Calculated properties

rhombohedral Nb3Cr3Ga2 (R32, #155) / RPBE (remark: doubtful: it includes the strain energy of another functional's geometry) / energy relative to the composition-weighted average of Cr3Ga and Nb3Ga in their Pm-3n forms 58.32 meV per atom